Simulation summary

When Ti₃Si (I4/mmm, tetragonal) is calculated with BEEF-vdW, the lowest q = 0 optical phonon frequency ν_opt (minus sign if imaginary) is 178.4 cm^-1.
We ran DFT (PBEsol) on Hf4CN3 (Pmmm) and found that its elastic-constant Debye temperature T_D is 528.5 K.
We ran DFT (PBEsol) on CsVBr₆ (C2/m, monoclinic) (in the CsVCl₆ lattice) and found that its lowest q = 0 optical phonon frequency ν_opt (minus sign if imaginary) is 20.77 cm^-1.
When HfTaGaC (P3̄m1, trigonal) is calculated with HSE06 hybrid DFT, the calculated energy gap is 0.00 eV.
We ran DFT (PBEsol) on NaAg₂ScCl₆ (R3̄, rhombohedral) and found that its cell volume per atom is 23.3 Å³/atom.
We ran PET-MAD-S 1.6 (machine-learned potential) on BaTiN₂ (I4̄2d, tetragonal) and found that its incompressibility is 101 GPa.
We ran DFT (PBEsol) on LuZr₄ (I4/m, tetragonal) and found that its DOS near E_F (about ±0.2 eV) is 1.454 states/eV per atom, its Hill-averaged shear modulus G_H is 32.54 GPa, its polycrystalline Young's modulus (Hill) is 86.41 GPa, its C11 is 118.8 GPa, its C12 is 56.86 GPa and its C13 is 73.36 GPa.
We ran HSE06 hybrid DFT on CdTe and found that its calculated lowest direct bandgap is 1.519 eV. Measurements on it find a band gap of 1.5 eV (bulk).
When BaSnZr2O6 (Imm2) is calculated with r2SCAN meta-GGA, the calculated lowest direct bandgap is 3.370 eV.
When V₂Rh₃ (Immm, orthorhombic) (pressurized to 12 GPa) is calculated with PET-OMAD-S (machine-learned potential) (remark: without LO-TO splitting), the ω_max(Γ) is 262 cm^-1.
When Zr2CuAl (I4/mmm) is calculated with HSE06 hybrid DFT, the DOS near E_F (about ±0.2 eV) is 0.459 states/eV per atom and the mean Fermi velocity ⟨v_F⟩ is 4.077 10⁵ m/s.
When Cu₂InGaS₄ (I4̄, tetragonal) (uniaxially strained by +1.5% along [110], zero transverse strain) is calculated with HSE06 hybrid DFT, the mean NN distance is 2.339 Å, the shortest center-to-vertex distance in the In coordination polyhedron is 2.477 Å and the maximum first-shell bond length around indium is 2.482 Å.